First-principles data

When HfWC in P3m1 is calculated with PBEsol, the C13 is 144.6 GPa, the C33 is 475.1 GPa, the C44 is 105.7 GPa, the VRH Poisson's ratio is 0.300, the polycrystalline P-wave velocity is 5.202 km/s and the transverse wave speed cT in a polycrystalline solid is 2.781 km/s.
We ran PBEsol on magnesium mercury zinc telluride (MgHgZnTe3) in #156 and found that its C13 is 27.68 GPa, its C33 is 69.90 GPa, its C44 is 12.68 GPa, its VRH Poisson's ratio is 0.340, its polycrystalline P-wave velocity is 3.248 km/s and its transverse wave speed cT in a polycrystalline solid is 1.599 km/s.
When SnSi4C5 in #160 is calculated with GFN1-xTB (tight binding), the C13 is 81.31 GPa, the C33 is 421.2 GPa and the C44 is 92.91 GPa.
We ran PBE on AgCuAl intermetallic in #107 and found that its C13 is 97.30 GPa, its C33 is 135.3 GPa, its C44 is 70.92 GPa and its VRH Poisson's ratio is 0.371.
We ran PBE on ZrWC in P3m1 and found that its C13 is 128.1 GPa, its C33 is 409.7 GPa, its C44 is 68.84 GPa, its VRH Poisson's ratio is 0.334, its polycrystalline P-wave velocity is 5.470 km/s and its transverse wave speed cT in a polycrystalline solid is 2.729 km/s.
When indium aluminum antimonide (InAl4Sb5) in #160 is calculated with PBE, the C13 is 24.12 GPa, the C33 is 92.52 GPa, the C44 is 23.37 GPa, the VRH Poisson's ratio is 0.259, the calculated Vickers hardness (empirical relation) is 4.069 GPa and the polycrystalline P-wave velocity is 4.338 km/s.
When BeZn3S3Se in #160 is calculated with PBEsol, the C13 is 46.77 GPa, the C33 is 155.7 GPa and the C44 is 31.39 GPa.
When PdNiBi2 in P-3m1 is calculated with PBEsol, the C13 is 86.16 GPa, the C33 is 136.2 GPa and the C44 is 49.61 GPa.
When HfMoN2 in P-6m2 is calculated with PBEsol, the C13 is 176.3 GPa, the C33 is 665.9 GPa, the C44 is 194.2 GPa, the VRH Poisson's ratio is 0.242, the polycrystalline P-wave velocity is 7.008 km/s and the transverse wave speed cT in a polycrystalline solid is 4.088 km/s.
When magnesium zinc selenide (Mg3ZnSe4) in #166 is calculated with PBEsol, the C13 is 39.73 GPa, the C33 is 127.8 GPa, the C44 is 40.67 GPa, the VRH Poisson's ratio is 0.252, the polycrystalline P-wave velocity is 5.095 km/s and the transverse wave speed cT in a polycrystalline solid is 2.934 km/s.
When GeSi9 in #160 is calculated with GFN1-xTB (tight binding), the C13 is 45.34 GPa, the C33 is 158.3 GPa and the C44 is 40.42 GPa.
When TaRu2Al intermetallic in #123 is calculated with PBE, the C13 is 139.2 GPa, the C33 is 419.0 GPa, the C44 is 108.5 GPa, the VRH Poisson's ratio is 0.277, the polycrystalline P-wave velocity is 5.828 km/s and the transverse wave speed cT in a polycrystalline solid is 3.237 km/s.